Calculated properties

1. gaseous Zn(OMe)⁺, singlet, cation of: methoxozinc: ωB97X-D3(BJ) (remark: the ion is at best metastable) Hirshfeld charge on the Zn atom 1.06 e, Hirshfeld charge on the methoxo ligand -0.06 e
2. amorphous phase of In-Ga-Zn-O with 3:1:2 cation stoichiometry, Zn atom (bonded to 5 O; to 4 O without the defect; 1.85 Å from the defect) at an O vacancy (charge +2; the missing O was bonded to 3 In and 1 Zn; nearest metals Zn at 1.9 Å, In at 1.9 Å, In at 2.6 Å, In at 2.9 Å and In at 3.0 Å): DFT (r2SCAN) (remark: not checked against measurements; a learned potential made the glass; without the cell's charged background, about 0.2 eV higher per unit of positive charge; with the core hole its sign may differ) initial-state Zn 1s binding-energy shift (relative to its element's mean in the defect-free film) -0.18 eV, initial-state Zn 1s binding-energy shift (relative to the same atom without the defect) -0.45 eV
3. Mg-doped antipolar orthorhombic Pbca Hf0.5Zr0.5O2 with 9.38% Mg on the cation sites and 4.69% charge-compensating O vacancies on the O sites, σ = 0, single SQS configuration, Zr15Hf14Mg3O61: r²SCAN+rVV10 (remark: not checked against measurements) energy relative to the polar Pca21 phase -14.6 meV per formula unit
4. 1,3-cyclohexadiene molecule adsorbed on the (111) surface of molybdenum, chd: 1,3-cyclohexadiene: r²SCAN+rVV10//rev-vdW-DF2 (remark: the same calculation in rev-vdW-DF2 missed its lab check) adsorption energy (negative if bound) -2.82 eV, formation energy (against CH4(g) and H2(g)) 4.58 eV
5. ZnGaInO4 (space group P2/m), phosphorus atom occupying an oxygen lattice site (P_{O}), cation-ordered structure, O site coordinated by 2 Ga + 2 Zn, average distance 2.03 Å, total magnetic moment 0 μB for q = +1 and 1 μB for q = 0, metastable configuration for q = +1: DFT (r2SCAN) (remark: one charge is never the lowest (negative U); this method missed its lab check) transition level above valence band (+1/0) 1.14 eV, transition level below conduction band (+1/0) 0.65 eV
6. pristine Co(0001), bis(ethylcyclopentadienyl)ruthenium adsorbed on a full inhibitor layer of bis(dimethylamino)dimethylsilane (bound by SiMe2(NMe2)2 → SiC6H17N2* + ½ H2; 0.7 per nm²), surface cell area 1.47 nm²: rev-vdW-DF2//r²SCAN+rVV10 (remark: not checked against measurements; the inhibitors move aside, over an unknown barrier) molecular adsorption energy (negative if bound) -0.56 eV
7. restructured a-Al2O3 with F after substituting 2 F for each of 0.9 O atoms per nm², 1.11 nm² supercell: RPBE//r²SCAN+rVV10 (remark: one patch of a glass that a learned potential made) shift of the vacuum level from the unmodified surface (against the potential deep in the slab) -0.02 eV
8. a free-standing (100) film of 2 cation layers cut from polar orthorhombic (Pca21) HfO2, polar axis c, bare: PBEsol on r²SCAN+rVV10 geometries (remark: not checked against measurements; the film left that phase as it relaxed, and what it became depends on the search) excess energy per surface area (mean of both faces, relative to the crystal) 1.409 J/m², energy relative to the bulk monoclinic (P21/c) phase 1170.8 meV per cation, magnitude of the difference between its faces' vacuum levels 0.00 eV
9. the gas-phase ion-pair formation e⁻ + TaHCl2 → TaCl2⁺ + H⁻ + e⁻: B2GP-PLYP-D3(BJ)//ωB97X-D3(BJ) (remark: not checked against measurements) thermochemical threshold energy at 0 K 10.21 eV
10. amorphous SiO2 with 4.1 OH per nm², reaction Ru(PhEt)(Et-chd) → Ru(PhEt)* + Et-chd (Ru(PhEt)(Et-chd) = (1-ethyl-1,4-cyclohexadiene)(ethylbenzene)ruthenium) at a full inhibitor layer of acetic acid (bound by AcOH + OH* → C2H3O2* + H2O; 3.4 per nm²), 1.45 nm² cell: rev-vdW-DF2//r²SCAN+rVV10 (remark: not checked against measurements; from a constrained structure, not a true saddle; one patch of a glass that a learned potential made; the constraint may raise the top; the slab has a lower form; the true top may be higher) transition-state energy (relative to the separated reactants) 2.58 eV, activation barrier (from the adsorbed state) 3.29 eV, shift of the transition-state energy by the inhibitor (inhibited less uninhibited surface, each at its best site) 2.17 eV
11. SiC (space group P63mc), Ni_i at the 30° C-core Shockley partial in the basal plane, 4H polytype, Burgers vector 1/3⟨1-100⟩, line along ⟨11-20⟩, glide plane (0001), core structure: glide set, with its core atoms paired along the line, one defect per 12.3 Å of line: DFT (r2SCAN) (remark: this method missed its lab check in Si; the core shifts or is rebuilt, so it depends on the defects' spacing) binding energy to the dislocation (positive if they attract, charge 0) 1.90 eV, binding energy to the dislocation (positive if they attract, charge +1) 1.80 eV
12. gas-phase reaction LaEt3 → LaHEt2 + C2H4: CCSD(T)//PBE0-D3(BJ) (remark: not checked against measurements; the saddle lies below the separated products) activation enthalpy at 298 K (one step) 79.8 kJ/mol